Computed values

Within r2SCAN+rVV10, tetragonal As4 Cd1 Ge2 Mg1 (I-4) is found to have a vibrational free energy (50 K) of 32 meV/atom, a vibrational free energy (100 K) of 27 meV/atom, a vibrational free energy (200 K) of 7 meV/atom, a vibrational free energy (298 K) of -23 meV/atom, a vibrational free energy (600 K) of -159 meV/atom and a vibrational free energy (1000 K) of -399 meV/atom.

tetragonal As2 Cu1 Sb1 (I-42d) was studied in r2SCAN+rVV10, where its vibrational free energy (50 K) equals 27 meV/atom, its vibrational free energy (100 K) equals 22 meV/atom, its vibrational free energy (200 K) equals 0.0 meV/atom, its vibrational free energy (298 K) equals -33 meV/atom, its vibrational free energy (600 K) equals -179 meV/atom and its vibrational free energy (1000 K) equals -431 meV/atom.

beta-Ca(BH4)2 (P42/m) was studied in r2SCAN meta-GGA, where its vibrational free energy (50 K) equals 200 meV/atom, its vibrational free energy (100 K) equals 199 meV/atom, its vibrational free energy (200 K) equals 194 meV/atom, its vibrational free energy (298 K) equals 184 meV/atom, its vibrational free energy (600 K) equals 135 meV/atom and its vibrational free energy (1000 K) equals 33 meV/atom.

Within r2SCAN+rVV10, cinnabar-type HgSe (P3221) is found to have a vibrational free energy (50 K) of 17 meV/atom, a vibrational free energy (100 K) of 7 meV/atom, a vibrational free energy (200 K) of -27 meV/atom, a vibrational free energy (298 K) of -72 meV/atom, a vibrational free energy (600 K) of -256 meV/atom and a vibrational free energy (1000 K) of -559 meV/atom.

Within r2SCAN meta-GGA, hexagonal Ca6 Ge1 Sn2 (P-62m) is found to have a vibrational free energy (50 K) of 23 meV/atom, a vibrational free energy (100 K) of 18 meV/atom, a vibrational free energy (200 K) of -5 meV/atom, a vibrational free energy (298 K) of -41 meV/atom, a vibrational free energy (600 K) of -192 meV/atom and a vibrational free energy (1000 K) of -454 meV/atom.

Within r2SCAN meta-GGA, monoclinic F5 Hg1 Rb1 (C2/m) is found to have a vibrational free energy (50 K) of 38 meV/atom, a vibrational free energy (100 K) of 32 meV/atom, a vibrational free energy (200 K) of 11 meV/atom, a vibrational free energy (298 K) of -21 meV/atom, a vibrational free energy (600 K) of -158 meV/atom and a vibrational free energy (1000 K) of -398 meV/atom.

Within r2SCAN meta-GGA, monoclinic Ca2 In1 O6 Ru1 (P21/c) is found to have a vibrational free energy (50 K) of 62 meV/atom, a vibrational free energy (100 K) of 60 meV/atom, a vibrational free energy (200 K) of 51 meV/atom, a vibrational free energy (298 K) of 34 meV/atom, a vibrational free energy (600 K) of -54 meV/atom and a vibrational free energy (1000 K) of -228 meV/atom.

orthorhombic Se3 Sn1 Sr1 (Pnma) was studied in r2SCAN+rVV10, where its vibrational free energy (50 K) equals 22 meV/atom, its vibrational free energy (100 K) equals 17 meV/atom, its vibrational free energy (200 K) equals -8 meV/atom, its vibrational free energy (298 K) equals -44 meV/atom, its vibrational free energy (600 K) equals -199 meV/atom and its vibrational free energy (1000 K) equals -464 meV/atom.

Within r2SCAN meta-GGA, epsilon-Cu3Sn (Pmmn) is found to have a vibrational free energy (50 K) of 24 meV/atom, a vibrational free energy (100 K) of 19 meV/atom, a vibrational free energy (200 K) of -4 meV/atom, a vibrational free energy (298 K) of -38 meV/atom, a vibrational free energy (600 K) of -188 meV/atom and a vibrational free energy (1000 K) of -446 meV/atom.

monoclinic O4 V1 Zr1 (P2/c) was studied in r2SCAN+U, where its vibrational free energy (50 K) equals 74 meV/atom, its vibrational free energy (100 K) equals 73 meV/atom, its vibrational free energy (200 K) equals 67 meV/atom, its vibrational free energy (298 K) equals 54 meV/atom, its vibrational free energy (600 K) equals -20 meV/atom and its vibrational free energy (1000 K) equals -173 meV/atom.

orthorhombic Ge1 I3 Tl1 (Pnma) was studied in r2SCAN+rVV10, where its vibrational free energy (50 K) equals 9 meV/atom, its vibrational free energy (100 K) equals -3 meV/atom, its vibrational free energy (200 K) equals -44 meV/atom, its vibrational free energy (298 K) equals -96 meV/atom, its vibrational free energy (600 K) equals -303 meV/atom and its vibrational free energy (1000 K) equals -637 meV/atom.

hexagonal Sc5 Si3 (P63/mcm) was studied in r2SCAN meta-GGA, where its vibrational free energy (50 K) equals 41 meV/atom, its vibrational free energy (100 K) equals 39 meV/atom, its vibrational free energy (200 K) equals 26 meV/atom, its vibrational free energy (298 K) equals 4 meV/atom, its vibrational free energy (600 K) equals -107 meV/atom and its vibrational free energy (1000 K) equals -312 meV/atom.

langasite Ba3Fe3NbSi2O14 was studied in r2SCAN+U, where its vibrational free energy (50 K) equals 69 meV/atom, its vibrational free energy (100 K) equals 67 meV/atom, its vibrational free energy (200 K) equals 56 meV/atom, its vibrational free energy (298 K) equals 38 meV/atom, its vibrational free energy (600 K) equals -54 meV/atom and its vibrational free energy (1000 K) equals -231 meV/atom.

Within r2SCAN+U, triclinic Ba1 Co1 Nb2 O8 (P-1) is found to have a vibrational free energy (50 K) of 68 meV/atom, a vibrational free energy (100 K) of 66 meV/atom, a vibrational free energy (200 K) of 55 meV/atom, a vibrational free energy (298 K) of 37 meV/atom, a vibrational free energy (600 K) of -53 meV/atom and a vibrational free energy (1000 K) of -228 meV/atom.

La3SbN2 (Pmmn) was studied in r2SCAN meta-GGA, where its vibrational free energy (50 K) equals 35 meV/atom, its vibrational free energy (100 K) equals 30 meV/atom, its vibrational free energy (200 K) equals 9 meV/atom, its vibrational free energy (298 K) equals -22 meV/atom, its vibrational free energy (600 K) equals -159 meV/atom and its vibrational free energy (1000 K) equals -399 meV/atom.

rhombohedral Cr2 Mn1 O6 Zn1 (R3) was studied in r2SCAN+U, where its vibrational free energy (50 K) equals 75 meV/atom, its vibrational free energy (100 K) equals 74 meV/atom, its vibrational free energy (200 K) equals 69 meV/atom, its vibrational free energy (298 K) equals 57 meV/atom, its vibrational free energy (600 K) equals -15 meV/atom and its vibrational free energy (1000 K) equals -164 meV/atom.

La7Mo7O30 (R-3) was studied in r2SCAN+U, where its vibrational free energy (50 K) equals 65 meV/atom, its vibrational free energy (100 K) equals 63 meV/atom, its vibrational free energy (200 K) equals 53 meV/atom, its vibrational free energy (298 K) equals 35 meV/atom, its vibrational free energy (600 K) equals -57 meV/atom and its vibrational free energy (1000 K) equals -234 meV/atom.

orthorhombic Ca1 O2 (Pna21) was studied in r2SCAN meta-GGA, where its vibrational free energy (50 K) equals 62 meV/atom, its vibrational free energy (100 K) equals 61 meV/atom, its vibrational free energy (200 K) equals 53 meV/atom, its vibrational free energy (298 K) equals 36 meV/atom, its vibrational free energy (600 K) equals -52 meV/atom and its vibrational free energy (1000 K) equals -224 meV/atom.

Within r2SCAN meta-GGA, filled skutterudite BaRu4Sb12 is found to have a vibrational free energy (50 K) of 25 meV/atom, a vibrational free energy (100 K) of 20 meV/atom, a vibrational free energy (200 K) of -2 meV/atom, a vibrational free energy (298 K) of -35 meV/atom, a vibrational free energy (600 K) of -182 meV/atom and a vibrational free energy (1000 K) of -437 meV/atom.

orthorhombic Ba5 In4 S7 Te4 (Imm2) was studied in r2SCAN+rVV10, where its vibrational free energy (50 K) equals 24 meV/atom, its vibrational free energy (100 K) equals 18 meV/atom, its vibrational free energy (200 K) equals -8 meV/atom, its vibrational free energy (298 K) equals -45 meV/atom, its vibrational free energy (600 K) equals -202 meV/atom and its vibrational free energy (1000 K) equals -469 meV/atom.

orthorhombic La1 Te3 Y1 (Cmcm) was studied in r2SCAN+rVV10, where its vibrational free energy (50 K) equals 18 meV/atom, its vibrational free energy (100 K) equals 10 meV/atom, its vibrational free energy (200 K) equals -19 meV/atom, its vibrational free energy (298 K) equals -60 meV/atom, its vibrational free energy (600 K) equals -231 meV/atom and its vibrational free energy (1000 K) equals -518 meV/atom.

Within r2SCAN+U, pyrochlore Y2Mn2O7 is found to have a vibrational free energy (50 K) of 71 meV/atom, a vibrational free energy (100 K) of 70 meV/atom, a vibrational free energy (200 K) of 63 meV/atom, a vibrational free energy (298 K) of 49 meV/atom, a vibrational free energy (600 K) of -28 meV/atom and a vibrational free energy (1000 K) of -186 meV/atom.

Within r2SCAN meta-GGA, tetragonal Ca1 P2 Pd2 (I4/mmm) is found to have a vibrational free energy (50 K) of 33 meV/atom, a vibrational free energy (100 K) of 29 meV/atom, a vibrational free energy (200 K) of 10 meV/atom, a vibrational free energy (298 K) of -19 meV/atom, a vibrational free energy (600 K) of -152 meV/atom and a vibrational free energy (1000 K) of -387 meV/atom.

Within r2SCAN+U, trigonal Fe1 O8 Rb1 S2 (P-3) is found to have a vibrational free energy (50 K) of 89 meV/atom, a vibrational free energy (100 K) of 86 meV/atom, a vibrational free energy (200 K) of 76 meV/atom, a vibrational free energy (298 K) of 59 meV/atom, a vibrational free energy (600 K) of -25 meV/atom and a vibrational free energy (1000 K) of -188 meV/atom.

Within r2SCAN+U, CoGeF6 (R-3) is found to have a vibrational free energy (50 K) of 59 meV/atom, a vibrational free energy (100 K) of 58 meV/atom, a vibrational free energy (200 K) of 47 meV/atom, a vibrational free energy (298 K) of 29 meV/atom, a vibrational free energy (600 K) of -64 meV/atom and a vibrational free energy (1000 K) of -244 meV/atom.

Within r2SCAN+rVV10, trigonal Mo1 S4 Se4 W3 (P3m1) is found to have a vibrational free energy (50 K) of 44 meV/atom, a vibrational free energy (100 K) of 42 meV/atom, a vibrational free energy (200 K) of 29 meV/atom, a vibrational free energy (298 K) of 7 meV/atom, a vibrational free energy (600 K) of -102 meV/atom and a vibrational free energy (1000 K) of -305 meV/atom.

monoclinic Ce1 Li1 O2 (P21/c) was studied in r2SCAN+U, where its vibrational free energy (50 K) equals 57 meV/atom, its vibrational free energy (100 K) equals 55 meV/atom, its vibrational free energy (200 K) equals 45 meV/atom, its vibrational free energy (298 K) equals 27 meV/atom, its vibrational free energy (600 K) equals -67 meV/atom and its vibrational free energy (1000 K) equals -248 meV/atom.

Within r2SCAN+rVV10, rhombohedral Pt2 Te3 (R-3m) is found to have a vibrational free energy (50 K) of 23 meV/atom, a vibrational free energy (100 K) of 17 meV/atom, a vibrational free energy (200 K) of -7 meV/atom, a vibrational free energy (298 K) of -43 meV/atom, a vibrational free energy (600 K) of -197 meV/atom and a vibrational free energy (1000 K) of -462 meV/atom.

Within r2SCAN+rVV10, Ba2BiInS5 (Cmc21) is found to have a vibrational free energy (50 K) of 28 meV/atom, a vibrational free energy (100 K) of 23 meV/atom, a vibrational free energy (200 K) of 1 meV/atom, a vibrational free energy (298 K) of -32 meV/atom, a vibrational free energy (600 K) of -177 meV/atom and a vibrational free energy (1000 K) of -429 meV/atom.

orthorhombic F7 Rh1 Zn1 (Imma) was studied in r2SCAN meta-GGA, where its vibrational free energy (50 K) equals 54 meV/atom, its vibrational free energy (100 K) equals 51 meV/atom, its vibrational free energy (200 K) equals 37 meV/atom, its vibrational free energy (298 K) equals 14 meV/atom, its vibrational free energy (600 K) equals -93 meV/atom and its vibrational free energy (1000 K) equals -293 meV/atom.

rhombohedral I3 O9 Sc1 (R-3) was studied in r2SCAN+rVV10, where its vibrational free energy (50 K) equals 66 meV/atom, its vibrational free energy (100 K) equals 64 meV/atom, its vibrational free energy (200 K) equals 52 meV/atom, its vibrational free energy (298 K) equals 33 meV/atom, its vibrational free energy (600 K) equals -62 meV/atom and its vibrational free energy (1000 K) equals -243 meV/atom.

tetragonal Hf1 Si1 V1 (P4/nmm) was studied in r2SCAN meta-GGA, where its vibrational free energy (50 K) equals 45 meV/atom, its vibrational free energy (100 K) equals 43 meV/atom, its vibrational free energy (200 K) equals 31 meV/atom, its vibrational free energy (298 K) equals 9 meV/atom, its vibrational free energy (600 K) equals -99 meV/atom and its vibrational free energy (1000 K) equals -299 meV/atom.